Simulation summary

Formula & Space group & Case & Functional & Remark & Result \\
\hline
MgZn6O7 & R3m & neutral Zn vacancy (site 3 of 6), 42-atom cell & r²SCAN & doubtful: the moment doesn't fit the electron count, so bands are partly filled on this k-mesh & net spin moment of the cell 1.85 μB; largest spin moment on one atom 0.379 μB \\
Bi$_{4}$As$_{3}$ & R$\bar{3}$m & Mg replacing Bi (MgBi) (3-fold site), 1 out of 16 & DFT-LDA & doubtful & substitution energy -0.67 eV \\
CoPt2Cu4 & Immm & (100) surface, 4.0 Å film & GGA-PBEsol & - & density of states within about 0.2 eV of the Fermi level 0.931 states/eV per atom; spin polarisation near the Fermi level -57.84 %; largest spin moment on one atom 1.990 μB \\
LaSeO$_{3}$F & P$\bar{1}$ & - & SevenNet-0 (machine-learned potential) & - & volume 19.9 Å³ per atom \\
HfAlC2 & P4/mmm & - & r²SCAN & - & density of states within about 0.4 eV of the Fermi level 0.515 states/eV per atom \\
Y2Ni2Ga & Immm & Fe substituting for Ni, 1 in 12 & r²SCAN & - & lattice constant a 4.190 Å; lattice constant b 5.310 Å; lattice constant c 8.304 Å; mean distance from the doped site to its 10 nearest neighbours 2.805 Å; change in volume per atom 0.641 % \\
AlB$_{2}$ & P6/mmm & Au replacing Al (AuAl), x_Au = 6.25% & SOGGA & - & density of states within about 0.4 eV of the Fermi level 0.140 states/eV per atom \\
Cs$_{3}$AuO & P6$_{3}$/mmc & N replacing O (NO), 1 out of 6 & r²SCAN & - & lattice constant a 7.896 Å; lattice constant c 7.097 Å; mean distance from the doped site to its 6 nearest neighbours 2.918 Å; change in volume per atom 0.884 % \\
V$_{4}$Pd$_{5}$ & I4/mmm & - & HISS & - & calculated band gap 0.00 eV \\
AuCu & R$\bar{3}$m & - & HSE & - & density of states within about 0.2 eV of the Fermi level 0.242 states/eV per atom; mean Fermi velocity 13.83 10⁵ m/s \\
ScSn$_{2}$Ge & Cmcm & - & r²SCAN & - & density 6.294 g/cm³; mean distance to the nearest neighbour 2.806 Å; lattice constant a 5.900 Å; lattice constant b 11.23 Å; lattice constant c 5.655 Å; mean distance from Ge to its 12 nearest neighbours 3.338 Å \\
MgHfZr6 & P4/mmm & Y substituting for Zr (next to 4 Hf and 8 Zr), 1 in 24 & N12 & - & density of states within about 0.4 eV of the Fermi level 1.248 states/eV per atom \\